Compound, Space group, System, Theory, Remark, Result
orthorhombic Pt3ZnO6, Cmmm, "temperature: 300, mass of: Pt, mass: 57.5", "Boltzmann equation in r2SCAN, with Pt's mass set to 57.5", -, "directionally averaged κ_L at 300 K from the r2SCAN phonon BTE with one element's mass altered 18.53 W/m·K; r2SCAN Boltzmann-transport lattice thermal conductivity κ_l along the best-conducting direction at 300 K after mass substitution on one element 25.33 W/m·K; lattice thermal conductivity along the least conductive direction at 300 K (BTE, r2SCAN, one element's atomic mass modified) 13.91 W/m·K; lattice thermal conductivity anisotropy κ_max/κ_min at 300 K with one element's mass changed (BTE, r2SCAN) 1.82; κ_lat (avg., isotopically pure, 300 K, r2SCAN-BTE, mass of one element modified) 18.83 W/m·K; mean relative phonon linewidth at 300 K (BTE, r2SCAN, one element's mass changed) 1.58 %"
tetragonal dysprosium niobate, I4_1/a, (001) face, r2SCAN meta-GGA, 4f levels left out, IP 7.57 eV